Computed values

r2SCAN molecular dynamics gives one impact of a neutral 25 eV Ne atom on clean W(110) surface (normally incident on a substrate at 0 K, aimed 0.1 Å off the outermost tungsten atom, along a line 0.10 Å from top-layer tungsten and 1.48 Å from tungsten 2.1 Å beneath the top, when the projectile experiences its largest force) (remark: one trajectory, not a mean) a total force on the impinging particle of 100.3 eV/Å, a nearest-neighbour projectile–W separation dNN of 1.30 Å, a depth of the projectile relative to the highest host atom (positive below, negative above) of -1.27 Å and a projectile kinetic energy Ek of 0.10 eV.

r2SCAN molecular dynamics gives one impact of a neutral 35 eV Ar atom on Mo(110), with half a layer of O in threefold hollows (2×1) (incident along the normal, aimed at a point 0.1 Å from the highest Mo atom, on a line that passes 1.77 Å from O 1.1 Å above the top and 1.78 Å from O 1.1 Å above the top, slab at 0 K, at the moment of the greatest force on the projectile) (remark: one trajectory, not a mean) a total force on the impinging particle of 79.2 eV/Å, a nearest-neighbour projectile–Mo separation dNN of 1.48 Å, a depth of the projectile relative to the highest host atom (positive below, negative above) of -1.40 Å and a projectile kinetic energy Ek of 5.62 eV.